Calculated properties

Within GFN1-xTB (tight binding), Al2AsP in P4/mmm (remark: doubtful: the cell and its end members may not have kept one structure) is found to have an energy of mixing from AlAs and AlP in the Fm-3m structure of -42.95 meV/atom. The (11-20) surface of SrGaSi in P-6m2 (16.6 Å film) was studied in r2SCAN+rVV10, where its surface energy equals 0.98 J/m². Within rVV10, Se-site P (site 2 of 2) in Pt3Se4 in R-3m (1 in 16) is found to have a density of states within about 0.4 eV of the Fermi level of 0.351 states/eV per atom. Within PBEsol+DMFT, Si-site Ge in NiSiP2 in P3m1 (1 in 9) is found to have a largest lasting moment of a d shell in the paramagnet of 0.077 μB and a largest instantaneous moment of a d shell of 1.014 μB. Within DFT (PBEsol), Cu at a substitutional site in bcc elemental chromium (1 in 32) is found to have a substitution energy of 1.26 eV. Within optB86b-vdW, W substituting for Ti in TiIrSi in Pnma (1 in 8) (remark: doubtful: it includes the strain energy of another functional's geometry) is found to have a substitution energy of 1.64 eV. CaSn2Se3 in C2/m was studied in HISS (remark: doubtful), where its electron effective mass equals 0.18 electron masses. Sn-site Pb in CrSnO2 in P6_3/mmc (1 in 8) was studied in DFT (LDA), where its density of states within about 0.4 eV of the Fermi level equals 0.257 states/eV per atom, its spin polarisation near the Fermi level equals 55.09 %, its net spin moment of the cell equals 23.63 μB and its largest spin moment on one atom equals 2.824 μB. Within PET-OMat-S (machine-learned potential), the (110) facet of CoPtZn2 in Fm-3m (6.2 Å film) is found to have a surface energy of 1.41 J/m². Within MACE-MPA-0 (machine-learned potential), Ni3AuBi8 in R-3 is found to have a lowest optical phonon at the zone centre (negative if imaginary) of 27.68 cm⁻¹. A neutral Y interstitial in Y4FeGa12 in Im-3m (34-atom cell) was studied in hybrid DFT (HSE06) (remark: doubtful), where its net spin moment of the cell equals 4.252 μB. Within DFT (PBEsol), the (100) facet of Y3Ni2Si2 in Immm (8.0 Å film) is found to have a work function of 3.60 eV. Within DFT (LDA), the (001) facet of SrPd2Sb in Pnma (9.5 Å film) is found to have a density of states within about 0.2 eV of the Fermi level of 0.460 states/eV per atom. The (010) facet of Sn2STe in Pmc2_1 (4.6 Å film) was studied in DFT (PBEsol), where its electron affinity equals 4.01 eV. Ga-site Zn (next to 4 P) in In5Ga2P6As in R3m (1 in 6) was studied in hybrid DFT (HSE06), where its computed widest gap near the Fermi level equals 0.967 eV and its computed gap between filled and empty levels equals 0.000 eV. A neutral In vacancy defect in InAl2NP2 in Imm2 (30-atom cell, from the pure elements) was studied in DFT (LDA) (remark: doubtful: it includes the strain energy of another functional's geometry), where its formation energy equals 4.45 eV. Within hybrid DFT (HSE06), the (101) facet of ThFe2Ge2 in I4/mmm (7.5 Å film) (remark: doubtful: the cells may differ in a second way, such as a distortion that only some of them made, so their differences needn't come from the stated change) is found to have a work function of 4.54 eV. A neutral Sb interstitial in Ga4AsSb3 in Cm (32-atom cell) was studied in DFT (r2SCAN), where its largest shift of a host atom equals 2.038 Å. Within PET-MAD-S 1.6 (machine-learned potential), the (001) facet of CaScAuTe3 in P2_1/m (9.6 Å film) is found to have a surface energy of 0.25 J/m². Within DFT (PBEsol), vanadium-site Nb in L12 VPt3 (1 in 8) is found to have a lattice constant a of 3.882 Å, a mean distance from the doped site to its 12 nearest neighbours of 2.755 Å and a change in volume per atom of 0.922 %. Within DFT (r2SCAN), a neutral Si vacancy in Hf4CuSi in P4/mcc (24-atom cell) is found to have a density of states within about 0.4 eV of the Fermi level of 0.973 states/eV per atom. The (001) facet of Pt2Pd4In in C2/m (12.5 Å film) was studied in DFT (r2SCAN), where its mean distance to the nearest neighbour equals 2.705 Å, its distance between the film's outermost nuclei equals 11.22 Å and its shortest distance between two atoms equals 2.647 Å. Neutral Y on the Mg site in Mg3Y3PtGa2 in P31m (27-atom cell, from the pure elements) was studied in hybrid DFT (HSE06) (remark: doubtful: it includes the strain energy of another functional's geometry), where its formation energy equals 0.18 eV. Within DFT (PBEsol), O-site Se (site 3 of 4) in Ti6O7 in C2/m (1 in 14) is found to have a density of states within about 0.4 eV of the Fermi level of 0.403 states/eV per atom. CaZn in Pm-3m was studied in DFT (r2SCAN), where its density of states within about 0.2 eV of the Fermi level equals 0.621 states/eV per atom and its mean Fermi velocity equals 6.993 10⁵ m/s. Within DFT (r2SCAN), a neutral Ni-on-Rh antisite in Ba2RhNi in R3m (28-atom cell) is found to have a density of states within about 0.4 eV of the Fermi level of 0.703 states/eV per atom, a spin polarisation near the Fermi level of -3.55 %, a net spin moment of the cell of 4.826 μB and a largest spin moment on one atom of 0.110 μB. A (001)-oriented slab of Ca2CdO3 (about 10 Å thick ({110} on the underlying cubic axes), with Mg for the outermost Ca) was studied in hybrid DFT (HSE06), where its electron affinity equals 3.01 eV. Within DFT (r2SCAN), Sr4Ca2SnGeTe8 in C2/m is found to have a computed band gap of 1.92 eV. VRu8 in I4/mmm was studied in hybrid DFT (HSE06), where its density of states within about 0.4 eV of the Fermi level equals 0.884 states/eV per atom. Within DFT (LDA), the (110) facet of Ir4Rh4Ni in I4/mmm (11.3 Å film) is found to have a work function of 5.34 eV. Se substituting for O (5-fold site) in Ba3SrTa2O9 in P63/m (1 in 18) was studied in hybrid DFT (HSE06), where its computed widest gap near the Fermi level equals 3.457 eV and its computed gap between filled and empty levels equals 3.457 eV. Within r2SCAN+rVV10, C15 ThOs2 is found to have a density of states within about 0.4 eV of the Fermi level of 0.887 states/eV per atom.